Calculated properties

Ge dangling bond (backed by three O) with P in place of the Ge near the interface of GeO2 on Ge(001), within non-crystalline GeO2, 3.6 Å from interface no. 2 by HSE06 (remark: one site in one model; this method missed its lab check) -> isotropic P-31 HFC of the atom with the most spin, q = +1 2241.7 MHz